Calculated properties

restructured fluorinated hexagonal-La₂O₃(0001) slab with F, after exchanging 1.7 O per nm² for 2 F each, reaction O(surface) + 2 HF(g) → 2 F(surface) + H2O(g), cell area 1.20 nm² by r2SCAN+rVV10 (remark: not checked against measurements) => mean reaction energy (from zero up to this coverage) -2.18 eV, mean reaction energy (from 0.8 per nm² up to this coverage) -2.41 eV
initially bare GaN(10-10), after adsorbing 8.1 H per nm², reaction H(g) → H(surface), 0.99 nm² cell by RPBE//r2SCAN+rVV10 (remark: not checked against measurements) => mean reaction energy (from zero up to this coverage) -3.08 eV
(0001)-oriented α-quartz SiO₂ with 2 Cl in place of each of 4.9 O atoms per nm² of its originally bare, siloxane-bridged surface, reaction O(surface) + Cl2(g) → 2 Cl(surface) + 1/2 O2(g), cell area 1.44 nm² by RPBE//r2SCAN+rVV10 (remark: not checked against measurements; a rebuilt layer, which a real surface needn't reach) => mean reaction energy (from zero up to this coverage) 0.43 eV
H-passivated Ge(110) (one H per top Ge atom) in which 8.8 H/nm² have been swapped for Cl, reaction H(surface) + HCl(g) → Cl(surface) + H2(g), cell area 1.36 nm² by rev-vdW-DF2//r2SCAN+rVV10 (remark: r2SCAN+rVV10 missed its lab check on metals) => mean reaction energy (from zero up to this coverage) -0.49 eV, mean reaction energy (from 6.6 per nm² up to this coverage) -0.20 eV
Ag(111) + 13.9 H/nm² (adsorbed on the bare surface), reaction 1/2 H2(g) → H(surface), cell area 0.86 nm² by rev-vdW-DF2//r2SCAN+rVV10 (remark: r2SCAN+rVV10 missed its lab check) => mean reaction energy (from zero up to this coverage) 0.26 eV, mean reaction energy (from 10.4 per nm² up to this coverage) 0.48 eV
diamond(100)-2×1 with two H per dimer (one per atom) and an adsorbed HCl coverage of 1.0 nm⁻², reaction HCl(g) → HCl(surface, split or whole), cell area 1.01 nm² by rev-vdW-DF2//r2SCAN+rVV10 (remark: r2SCAN+rVV10 missed its lab check on metals; a rebuilt layer, which a real surface needn't reach) => mean reaction energy (from zero up to this coverage) 1.02 eV
Rh(100) + 0.9 N/nm² (adsorbed on the bare surface), reaction N(g) → N(surface), cell area 1.15 nm² by rev-vdW-DF2//r2SCAN+rVV10 (remark: r2SCAN+rVV10 missed its lab check) => mean reaction energy (from zero up to this coverage) -5.75 eV
6.5 Cl atoms nm⁻² on initially bare Si₀.₅Ge₀.₅(100) with p(2×2) buckled dimers, reaction HCl(g) → Cl(surface) + 1/2 H2(g), cell area 1.23 nm² by HSE06//r2SCAN+rVV10 (remark: r2SCAN+rVV10 missed its lab check on metals; one random arrangement of the alloy) => mean reaction energy (from zero up to this coverage) -1.36 eV
rearranged form of bare C54-TiSi2(001), after adsorbing 11.5 N per nm², reaction N(g) → N(surface), 1.57 nm² cell by rev-vdW-DF2//r2SCAN+rVV10 (remark: not checked against measurements; a rebuilt layer, which a real surface needn't reach) => mean reaction energy (from zero up to this coverage) -6.68 eV
Si(110), with one H on each top Si atom, after replacing 0.8 H per nm² by I, reaction H(surface) + 1/2 I2(g) → I(surface) + 1/2 H2(g), 1.25 nm² cell by rev-vdW-DF2//r2SCAN+rVV10 (remark: r2SCAN+rVV10 missed its lab check on metals) => mean reaction energy (from zero up to this coverage) -0.89 eV
initially bare α-Al2O3(1-102), after replacing 6.6 O per nm² by S, reaction O(surface) + H2S(g) → S(surface) + H2O(g), 1.22 nm² cell by r2SCAN+rVV10 (remark: not checked against measurements; a rebuilt layer, which a real surface needn't reach) => mean reaction energy (from zero up to this coverage) 0.77 eV, mean reaction energy (from 4.1 per nm² up to this coverage) 0.87 eV
(111) surface of CoSi₂, terminated by a Si-Co-Si trilayer and initially bare, after adsorbing 16.4 Br per square nanometre, reaction Br(g) → Br(surface), cell area 1.10 nm² by rev-vdW-DF2//r2SCAN+rVV10 (remark: not checked against measurements; a rebuilt layer, which a real surface needn't reach; r2SCAN+rVV10's magnetism here may be an artefact) => mean reaction energy (from zero up to this coverage) -2.33 eV